First-principles data

## VY2AsO8 (I-4m2)
DFT (PBEsol) results
calculated E_gap: 3.4 eV

## Cs2NaInH6 (Fm-3m)
DFT (PBEsol) results
unit cell dimension a: 8.729 Å

## ZrHf7C3N5 (P3m1)
PET-MAD-S 1.6 (machine-learned potential) results
formation energy: -1.5 eV per atom

## Ni6Fe(1 0 0) surface (I4/mmm), 3.7 Å slab
PBEsol+DMFT results
largest long-lived d-shell local moment in the paramagnetic state: 2.675 μB
maximum instantaneous local moment of a d shell: 2.852 μB

## GaPtCoTi(1 0 0) surface (I-4m2), 5.8 Å slab
SCAN+rVV10 results
remark: doubtful: it includes the strain energy of another functional's geometry
E_surf: 2.7 J/m^2

## K4CuAgSbBi (Cm)
N12 results
average volume per atom: 34 A^3/atom

## HfNbTe4 (P-3m1)
r2SCAN+D3(BJ) results
unit cell dimension a: 3.825 Å
lattice constant c: 13.59 Å

## BaCaMg (I4mm), neutral Ba vacancy, 27-atom cell, from the pure elements
AM05 results
remark: doubtful: it includes the strain energy of another functional's geometry
energy of formation: 1.5 eV

## Ni6Pt5Mn(0 1 0) surface (Cmmm), 16.8 Å slab
DFT (PBEsol) results
net spin moment: 0.7 μB per atom

## Ag3Pt, (11-20) surface slab, slab thickness ca. 8 Å, Miller indices {110} referred to the underlying cubic lattice
hybrid DFT (HSE06) results
calculated E_gap: 0.0 eV

## AlGa4As3Sb2 (Cm), neutral Al interstitial, 30-atom supercell, referenced to the pure elements
vdW-DF results
remark: doubtful: it includes the strain energy of another functional's geometry
energy of formation: 3.3 eV

## Al6Ca4O13 (I-43m), Fe-for-Al substitution, sublattice concentration 1/12
r2SCAN+rVV10 results
total spin magnetic moment of the cell: 5 μB
maximum atom-resolved spin moment: 3.862 μB

## SnV2HfS8 (Pm), two-dimensional crystal, 1-layer-thick film
DFT (r2SCAN) results
work function φ: 6.3 eV

## PtTi (P4/mmm), neutral antisite Ti on the Pt sublattice, 32-site supercell, μ_Ti at the Ti-rich limit
MACE-MPA-0 (machine-learned potential) results
energy of formation: -0.2 eV

## Cu4Ni3Hf2 (C2/m)
vdW-DF-C09 results
remark: doubtful: it includes the strain energy of another functional's geometry
formation energy: -0.3 eV per atom

## Sn2In2O7 (C2/m)
hybrid DFT (HSE06) results
volumetric mass density: 5.857 g/cm³
average nearest-neighbour interatomic distance: 1.983 Å
unit cell dimension a: 6.618 Å
b-axis length: 9.347 Å
lattice constant c: 5.388 Å
conventional unit-cell parameter β: 99.93 °

## BS2 (P21/c), Ga-for-B substitution (site 1 of 2), sublattice concentration 1/16
HSE06+D3(BJ) results
remark: doubtful: the cell isn't fully relaxed
calculated widest band gap in the vicinity of the Fermi level: 3.216 eV
calculated occupied-unoccupied gap: 3.216 eV

## Zn5Cu4Ba2(0 0 1) surface (C2/m), 6.2 Å slab
PET-OMat-S (machine-learned potential) results
E_surf: 0.6 J/m^2

## Zn3RuCa2 (R-3m), Sr-for-Ca substitution, sublattice concentration 1/8
DFT (r2SCAN) results
DOS within ~0.4 eV of EF: 0.486 states/eV per atom

## Y5ScPt6 (C2/m)
OFR2 results
DOS within ~0.4 eV of EF: 0.570 states/eV per atom

## Nb3Rh7 (C2/m), (100) surface, 20.6 Å film
DFT (LDA) results
DOS within ~0.2 eV of EF: 0.727 states/eV per atom

## Nb3K2RbO9 (P3m1)
DFT (r2SCAN) results
mixing energy relative to KNbO3 and RbNbO3 in the R3m structure: 2.344 meV/atom

## Sn3Ta2S2Se8 (P3m1), N-for-S substitution (next to 3 Ta), sublattice concentration 1/6
HSE06+D3(BJ) results
DOS within ~0.4 eV of EF: 0.241 states/eV per atom

## Ga4Pt3IrLa2 (P-4m2), neutral H interstitial defect, 30-site supercell
r2SCAN+rVV10 results
DOS within ~0.4 eV of EF: 0.507 states/eV per atom